| Crystal | System | Functional | Remark | Result |
|---|---|---|---|---|
| indium gallium oxide (amorphous, 1 In per 1 Ga) | O atom (bonded to 2 In and 1 Ga at 1.80 to 2.16 Å), no defects, quench #5 | HSE06 on r²SCAN geometries | such values missed their lab check; a learned potential made the glass | ¹⁷O QCC (C_Q) 5.61 MHz |
| amorphous Ga-Zn oxide (Ga:Zn = 2:1) | O atom (bonded to 2 Ga and 2 Zn; 2.92 Å from the defect) at an O vacancy (charge +2; the missing O was bonded to 2 Ga and 1 Zn; nearest metals Zn at 2.2 Å, Ga at 2.9 Å, Ga at 3.4 Å, Ga at 3.4 Å and Zn at 3.4 Å) | HSE06 on r²SCAN geometries | such values missed their lab check; a learned potential made the glass; includes a lasting rearrangement of the glass | ¹⁷O QCC (C_Q) 3.00 MHz |
| indium zinc oxide (amorphous, 1 In per 2 Zn) | O atom (bonded to 1 In and 3 Zn; 3.00 Å from the defect) at an O vacancy (charge +2; the missing O was bonded to 4 Zn; nearest metals Zn at 2.0 Å, Zn at 2.4 Å, Zn at 2.8 Å, Zn at 2.8 Å and Zn at 3.1 Å) | HSE06 on r²SCAN geometries | such values missed their lab check; a learned potential made the glass; includes a lasting rearrangement of the glass | ¹⁷O QCC (C_Q) 2.39 MHz |
| indium zinc oxide (amorphous, 2 In per 1 Zn) | O atom (bonded to 3 In and 1 Zn; 3.59 Å from the defect) at an O vacancy holding two H (charge +2; as one H on metal and a hydroxyl; the missing O was bonded to 4 In; nearest metals In at 2.1 Å, In at 2.3 Å, In at 2.3 Å, In at 2.7 Å and Zn at 3.7 Å) | LAK on r²SCAN geometries | such values missed their lab check; a learned potential made the glass | ¹⁷O QCC (C_Q) 0.92 MHz |
| gallium zinc oxide (amorphous, 1 Ga per 5 Zn) | O atom (neighbours Ga at 1.78 Å (which has 4 O), Ga at 1.79 Å (4 O); 3.28 Å from the defect) at an O vacancy holding one H (charge -1; as H on metal; the missing O was bonded to 2 Ga and 1 Zn; nearest metals Ga at 1.6 Å, Zn at 2.0 Å, Ga at 2.9 Å, Zn at 3.0 Å and Zn at 3.3 Å) | HSE06 on r²SCAN geometries | such values missed their lab check; a learned potential made the glass; metals trap two of the electrons, and in HSE06 such forms are almost never as stable as charge +1 | ¹⁷O QCC (C_Q) -5.77 MHz; EFG tensor asymmetry 0.75 |
| amorphous Ga-Zn oxide (Ga:Zn = 1:2) | O atom (bonded to 2 Ga and 1 Zn; 2.65 Å from the defect) at interstitial H (charge -1; as a hydroxyl; nearest metals Zn at 2.5 Å, Ga at 2.5 Å, Zn at 2.6 Å, Ga at 2.7 Å and Zn at 2.8 Å) | r2SCAN meta-GGA | such values missed their lab check; a learned potential made the glass; it may ionize in a larger cell; metals trap two of the electrons, and in HSE06 such forms are almost never as stable as charge +1 | ¹⁷O QCC (C_Q) 4.95 MHz; EFG tensor asymmetry 0.24 |
| amorphous In-Ga-Zn oxide (In:Ga:Zn = 1:3:6) | O atom (bonded to 1 Ga and 3 Zn; 2.83 Å from the defect) at an O vacancy holding one H (charge -1; as H on metal; the missing O was bonded to 1 In, 1 Ga and 2 Zn; nearest metals Zn at 1.6 Å, Zn at 1.8 Å, Ga at 2.2 Å, In at 2.3 Å and Zn at 2.6 Å) | LAK on r²SCAN geometries | such values missed their lab check; a learned potential made the glass; it may ionize in a larger cell; metals trap two of the electrons, and in HSE06 such forms are almost never as stable as charge +1 | ¹⁷O QCC (C_Q) 3.05 MHz |
| indium gallium oxide (amorphous, 1 In per 2 Ga) | O atom (bonded to 3 Ga; 2.47 Å from the defect) at interstitial H (charge +1; as a hydroxyl; nearest metals Ga at 2.4 Å, In at 2.6 Å, Ga at 3.1 Å, Ga at 3.2 Å and In at 3.2 Å) | HSE06 on r²SCAN geometries | such values missed their lab check; a learned potential made the glass; includes a lasting rearrangement of the glass | ¹⁷O QCC (C_Q) 5.12 MHz |